DFT results

Within PET-OMat-S (machine-learned potential), NaLiCl2 in P4/mmm is found to have a mean atomic volume of 20.4 A^3/atom.
rock-salt ScS in Fm-3m (+2% biaxial strain in the (001) plane) was studied in DFT (LDA), where its DOS near EF (about ±0.2 eV) equals 0.515 states/eV per atom, its average vF equals 7.312 10⁵ m/s, its ΔE vs. the undeformed cell equals 12.12 meV/atom and its average in-plane stress (σxx + σyy)/2 (tensile > 0) equals 5.557 GPa.
Within SevenNet-l3i5 (machine-learned potential), TaNbP2 in Pmma is found to have a formation enthalpy of -0.62 eV/atom.
MnTe in R-3m, no. 166 was studied in WC, where its magnetic moment per atom equals 0.00 Bohr magnetons per atom.